* C14H4Cl6N4 (P-1): HSE06+D3(BJ) (remark: without LO-TO splitting) top zone-centre optical mode 3225 cm^-1
* VAgCd2 (P4/mmm): LAK magnetic moment per atom 0.00 μB/atom